First-principles data

TaWSe₂Te₂ in P3m1, No. 156, S atom occupying a Se lattice site (S_Se) (site 2 of 4), 1 out of 12 by TM (remark: doubtful: it includes the strain energy of another functional's geometry) → ΔE_sub -0.4 eV